Formula & Symmetry & System & Functional & Remark & Result \\
\hline
Σ29 (520)[001] symmetric tilt grain boundary in bcc Mo & - & - & PBEsol & not checked against measurements & separation work 4.84 J/m2 \\
(0001)-oriented wurtzite-phase ZnO, surface-hydroxylated to 5.6 bridging OH groups/nm² & - & surface Zn atom (bonded to 5 O; 1.2 Å below the adsorbate-free surface's top heavy atom; one of 2 alike) beside reacted EtSH (split into C2H5S (on Zn) and H (on O)), at a coverage of 0.92/nm² & r2SCAN ΔSCF on r2SCAN+rVV10 geometries & its lab check passed, but had no case like this; the slab has an unscreened polarization field; the slab's own field lowers the top's lines by roughly 0.2 eV against the substrate's; its calibration, in a metal, may not carry over; other products may be lower & binding energy Eb of the zinc 2p3/2 level with respect to the vacuum level of the surface without adsorbates (calibrated to one measured line) 1024.26 eV \\
bare Ru(0001) surface & - & HfCl4 adsorbed on a full inhibitor layer of (dimethylamino)trimethylsilane (bound by SiMe3(NMe2) → SiC5H14N* + ½ H2; 1.9 per nm²), less one molecule per cell,, A = 1.57 nm² per cell & rev-vdW-DF2//r2SCAN+rVV10 & not checked against measurements & molecular adsorption energy (negative if bound) -2.67 eV \\
hexagonal GaN & - & N_i defect, spin magnetic moments of 1 and 2 μB in charge states +2 and +1, respectively & HISS & from an extrapolated curve; such barriers missed their lab check, and real ones can be far lower & classical electron capture barrier at charge +2 from the configuration coordinate diagram 0.92 eV \\
Al(acac)Cl2 adspecies on the (110) surface of Al/Ir-terminated IrAl & - & acac: acetylacetonate & rev-vdW-DF2 & this method missed its lab check; some starts fell apart, so it may be short-lived & adsorption energy (negative values indicate binding) -1.81 eV; formation energy relative to Al(s), CH4(g), H2O(g), HCl(g) and H2(g) -0.71 eV \\
Rh & Fm-3m & open step along [11-2] on the (111) surface, unreconstructed, one layer high, from the vicinal (465) surface with terraces 13.3 Å wide & RPBE on rescaled PBEsol geometries & the same calculation in r2SCAN+rVV10 missed its lab check & step formation energy E_step per unit cell along the step 848 meV; step energy per unit length 180.0 meV/Å \\
a-SiO2 surface with OH coverage of 4.1 nm⁻² & - & etch step (*O)3SiCl + Cl2(g) → (*O)2SiCl2 + *OCl (Cl2 breaking the Si-O back bond), initial d(Si-O) = 1.61, 1.63, 1.64 Å and d(Si-Cl) = 2.01 Å at the reacting Si, 1.64 Å bond broken, cell area 1.45 nm² & HSE06-D3(BJ)//r2SCAN+rVV10 & one patch of a glass that a learned potential made; one site of one small amorphous model; the surface is metastable, as it has a lower form & calculated energy gap Eg of the thin slab with its surface states prior to the reaction 7.05 eV; energy of the highest occupied state of the initial slab, referenced to vacuum -8.64 eV; lowest unoccupied level of the slab relative to the vacuum level before reaction -1.58 eV; calculated band gap of the thin slab with adsorbed products, including surface states 5.44 eV \\
an isolated pair of neutral Co and Mo atoms & - & lowest electronic state found, relative to the separate atoms & scalar-relativistic r2SCAN & not checked against measurements & V(r = 0.25 Å) 11469.2 eV; V(r = 0.3 Å) 7394.5 eV; V(r = 0.35 Å) 4946.2 eV; V(r = 0.4 Å) 3445.3 eV; V(r = 0.45 Å) 2455.9 eV; V(r = 0.5 Å) 1794.4 eV \\
isolated Ga atom on defective free-standing ML 1T-PtS2 (one V_S, upper S sublayer) & - & - & r2SCAN+rVV10 & not checked against measurements; a lower state that displaces an atom of the sheet isn't counted & ΔE‡ for passage through the sheet from the most stable site 1.73 eV \\
NH2/NH-terminated amorphous Si3N4 (4.3 NH2/nm², 4.3 NH/nm²) & - & reaction N-H* + SiMe3Cl → N-SiMe3* + HCl (SiMe3Cl = chlorotrimethylsilane), A = 1.16 nm² per cell & ωB97M-V//r2SCAN+rVV10 & r2SCAN+rVV10 missed its lab check on barriers; its edge-sharing tetrahedra may be unusually reactive; one patch of a glass that a learned potential made; the slab has a lower form & ETS − EIS, with the adsorbed state as initial state (IS) 1.06 eV; transition-state level, with the zero of energy at the separated reactants 0.45 eV \\
interstitial O in amorphous In-Ga-Zn-O with an In:Ga:Zn atomic ratio of 2:1:2 & - & at a site where it rests at charge 0 as a peroxide ion, with O bonded to Zn at 1.99 Å, Zn at 1.99 Å, and O bonded to Zn at 1.96 Å, In at 2.24 Å, Fermi level at the conduction band minimum, against ½O2 & DD-PBE0 & a learned potential made the glass; not checked against measurements, and a related check on crystals missed; a single hole may be bound too weakly; one site in one model; a lower form of another sort isn't counted & defect formation energy, q = -1 0.15 eV \\
4H-SiC & - & Sr_C defect, 2a site, CN = 4 (Si), d_avg = 1.89 Å & r2SCAN & - & Bader charge on Sr for defect charge state q = +5 1.42 e; Bader charge on Sr for defect charge state q = +4 1.28 e; Bader charge on Sr for defect charge state q = +3 1.25 e; Bader charge on Sr for defect charge state q = +1 1.16 e; Bader charge on Sr for defect charge state q = -1 1.11 e \\
GaF3(01-12) with one added GaF3 unit & - & reaction Ga(acac)2* + F* → GaF(acac)2(g) at the added Ga atom (originally bonded to 6 F), 2.01 nm² cell & ωB97M-V//r2SCAN+rVV10 & not checked against measurements; a state may be metastable & E_des(etch product) 3.48 eV \\
low-density amorphous structure of InGaZnO4 at 5.53 grams per cubic centimetre & - & Zn atom (neighbours O at 1.80, 1.88 and 2.20 Å; nearest metal Zn at 2.90 Å; 2.41 Å from the defect) at an O vacancy (charge +2; the missing O was bonded to 2 Ga and 3 Zn; nearest metals Zn at 2.1 Å, Ga at 2.2 Å, Zn at 2.4 Å, Zn at 2.4 Å and Ga at 2.8 Å) & HSE06 ΔSCF on r2SCAN geometries & not checked against measurements; a learned potential made the glass; includes a lasting rearrangement of the glass; without the cell's charged background, about 0.2 eV higher per unit of positive charge & Zn 2p chemical shift in binding energy, referenced to the average of all Zn sites in the defect-free film 0.98 eV \\
amorphous In-Ga-Zn-O (In:Ga:Zn = 1:1:2) & - & Zn atom (bonded to 4 O at 1.97 to 2.09 Å), no defects, quench #2 & r2SCAN & such values missed their lab check; a learned potential made the glass & ⁶⁷Zn C_Q -20.1 MHz; asymmetry parameter η of the electric field gradient tensor 0.68 \\
the gas-phase ion-pair formation e⁻ + TaF2Cl3 → TaF2Cl2⁺ + Cl⁻ + e⁻ & - & - & ωB97M-V//ωB97X-D3(BJ) & not checked against measurements & thermochemical threshold at 0 K 7.80 eV \\
bulk ZrF4 & C2/c & etch reaction ZrF4(s) + 2 NH3(g) → ZrF4(NH3)2(g) & HSE06-D3(BJ)//r2SCAN+rVV10 & only r2SCAN+rVV10 has a lab check's verdict & energy of the overall reaction per atom removed 0.50 eV \\
NiSi & Pnma & random substitution of silicon by boron, defect-to-lattice-site ratio 3.1:100, corresponding to 6% of the silicon positions & r2SCAN on PBEsol geometries & - & Fermi-level DOS per atom 0.26 states/(eV atom) \\
dissociation of an isolated SnCl3(O2CH) molecule into SnCl2(O2CH) and Cl⁻ upon capture of a free electron & - & - & PBE0-D3(BJ)//ωB97X-D3(BJ) & not checked against measurements & thermochemical threshold at 0 K -0.11 eV \\
gas-phase ligand exchange Pt(acac)2 + AlH(CH3)2 → PtH(acac) + Al(acac)(CH3)2 & - & acac: acetylacetonate & ωB97M-V//ωB97X-D3(BJ) & - & Eckart κ(T) for the highest transition state at T = 100 °C 1; Eckart κ(T) for the highest transition state at T = 200 °C 1; Eckart κ(T) for the highest transition state at T = 300 °C 1; Eckart κ(T) for the highest transition state at T = 400 °C 1 \\
amorphous In-Ga-Zn-O (In:Ga:Zn = 3:1:1) & - & O atom (neighbours Ga at 1.83 Å (which has 4 O), Ga at 1.89 Å (5 O), Zn at 1.97 Å (5 O)), melt-quench model no. 4, without defects, 1 eV smearing, energy calibration from the experimental ZnO peak position & r2SCAN with half a core hole & such values missed their lab check; a learned potential made the glass & O K-edge absorption threshold (taken at a cross-section of 0.25 Mb) 533.06 eV; O K-edge XAS intensity-weighted average energy (IWAE, 528–548 eV) 539.12 eV; position of the only O K-edge absorption peak 538.0 eV \\
zinc-blende InP & F-43m & As on In's site, charge +2, no free-carrier scattering, 1e20 defects/cm³ & r2SCAN + T-matrix and Boltzmann transport & this method missed its lab check on dopants that give free carriers; the defect's scattering is probably a little low & decrease in the lattice contribution to the thermal conductivity at room temperature 49 %; defect contribution to the thermal resistivity at room temperature 15 m K/kW \\
amorphous indium zinc oxide with an atomic In:Zn ratio of 1:3 & - & Zn atom (bonded to 4 O and 1 H; to 4 O without the defect; 1.71 Å from the defect) at interstitial H (charge -1; as H on metal; nearest metals Zn at 1.7 Å, Zn at 1.7 Å, Zn at 2.6 Å, Zn at 2.6 Å and Zn at 2.7 Å) & r2SCAN & such values missed their lab check; a learned potential made the glass; usually not the lowest form at this charge & ⁶⁷Zn C_Q -20.9 MHz; asymmetry parameter η of the electric field gradient tensor 0.76 \\
first intermediate in the aqueous cleavage of the Si-N bond of Si(NH2)3-NHSi(OH)3 (a cluster model of silicon nitride) by F⁻ & - & 3 further explicit waters, etchant at 1 mol/L, associative path; at this point: adduct & B3LYP-D4/C-PCM & - & length of the Si–N bond to the leaving group 1.776 Å; Si–F distance to the incoming group 1.825 Å; angle of the new bond relative to the bond to the leaving group 88 ° \\
gas-phase addition Nb((CH3)3CN)(N(CH3)2)3 + HCl → Nb((CH3)3CNH)(N(CH3)2)3Cl & - & - & transition-state theory with Eckart tunneling on PBE0-D3(BJ)//ωB97X-D3(BJ) & not checked against measurements; overstated, as the saddle lies below the reactants; may be far slower at low pressure & log10 rate constant (cm3 molecule-1 s-1, 100 °C, high-P limit) -9.4; log10 rate constant (cm3 molecule-1 s-1, 200 °C, high-P limit) -9.4; log10 rate constant (cm3 molecule-1 s-1, 300 °C, high-P limit) -9.6; log10 rate constant (cm3 molecule-1 s-1, 400 °C, high-P limit) -9.9 \\
reaction [Hg(H2O)6]²⁺ + C3H4N2 ⇌ [Hg(C3H4N2)(H2O)5]²⁺ + H2O in aqueous solution & - & ligand, in any protonation state: imidazole & PBE0-D3(BJ)/SMD//B3LYP-D4 with no outer waters & the same calculation in ωB97M-V/SMD missed its lab check; the method's mean absolute error on like measurements is 8.8 log units & log10 K_assoc at T = 25 °C 8.8 \\
AsI⁻ + H dissociation channel of isolated AsHI⁻ & - & - & ωB97M-V//ωB97X-D3(BJ) & not checked against measurements & reaction energy for dissociation at 0 K 2.95 eV \\
pristine Ir(111) & - & C atom (bonded to 3 H and C; one of 2 alike) of intact adsorbed AlMe2(OiPr), at a coverage of 0.98/nm² & r2SCAN+rVV10 & partly dissociated, with a bond stretched by over 18% & bond distance R(C–H) 1.09 Å; interatomic distance between bonded C atoms 1.51 Å; vertical distance above the highest heavy atom of the adsorbate-free surface 3.7 Å \\
a free-standing (112) film of 6 cation layers cut from anatase (I41/amd) TiO2 & - & bare & HSE06 on r2SCAN+rVV10 geometries & not checked against measurements; the k-mesh can miss a band edge & electron affinity from the bulk CBM, averaged over both surfaces 5.26 eV \\
third transition state in the aqueous cleavage of the Si-Si bond of Si(SiH3)2(OH)-SiH3 (a cluster model of silicon) by HF2⁻ & - & 4 further explicit waters, etchant at 1 mol/L, associative path; at this point: 2 H transfers & ωB97M-V/SMD//B3LYP-D4 & - & IAO atomic charge at the Si centre 1.10 e; charge of the departing Si atom in the intrinsic atomic orbital basis -0.08 e \\
diamond-cubic Ge & Fd-3m & Co_Ge defect & DD-RSH-CAM & a further charge may be stable; this method missed its lab check & maximum stable charge state, q_max 0.00 e \\
monoclinic HfO2 (P21/c) alloyed with Lu and Nb at 6.25% and 6.25% of the metal sites, respectively & - & zero external stress, random alloy modelled by one Hf28Lu2Nb2O64 SQS & LDA & not checked against measurements & energy above the polar orthorhombic phase (Pca2_1) -45.2 meV per formula unit \\